DFT results

PBE run on Ni2ZnAl [Fm-3m] finished: volume = 12 Å3/atom